First-principles data

rhombohedral In₂PSb (112̄0) surface (R3m, no. 160), slab thickness = 8.9 Å
functional: revPBE+D3(BJ)
remark: doubtful: it includes the strain energy of another functional's geometry
specific surface energy: 0.61 J m⁻²

CrSb2 (Pnnm), (001) surface, 7.9 Å film
functional: PBEsol
workfunction: 4.33 eV